Simulation summary

| Formula | Space group | Functional | Bandwidth of hyperbolic dispersion [eV] | Absorptive part ε$_2$ of the interband dielectric function averaged from 800 to 2500 nm |
|---|---|---|---|---|
| CaMgPtGa | Amm2 | r2SCAN | 0.00 | 46 |
| La$_4$IrIn$_3$ | No. 123 | r2SCAN | 0.00 | 36 |
| Y$_4$RuGe$_8$ | No. 25 | r2SCAN | 0.00 | 38 |
| Mg$_6$Cd$_2$Ga | No. 189 | r2SCAN | 0.00 | 68 |
| Ba2PdSn6 | P-3m1 | r2SCAN | 0.00 | 41 |
| YNiZn$_4$ | No. 187 | r2SCAN | 0.00 | 34 |
| Cu$_6$ZnGe | No. 187 | r2SCAN | 0.00 | 47 |
| Ca$_2$Pd$_5$Zn$_2$In | No. 127 | r2SCAN | 0.00 | 36 |
| Ca2Au3Ga4Bi | P-4m2 | r2SCAN | 0.00 | 45 |
| Ca2GaGe2 | P4/mbm | r2SCAN | 0.41 | 31 |
| MgRuSb | No. 129 | r2SCAN | 0.00 | 8.8 |
| FeCo$_2$ | No. 139 | r2SCAN | 0.00 | 23 |
| TiNbMoRh | P4mm | r2SCAN | 0.00 | 61 |
| Zr$_5$Al | No. 123 | r2SCAN | 0.00 | 44 |
| CaPd$_2$Zn$_4$ | No. 136 | r2SCAN | 0.00 | 19 |
| Sr3Rh7Zn2 | R-3m | r2SCAN | 0.00 | 55 |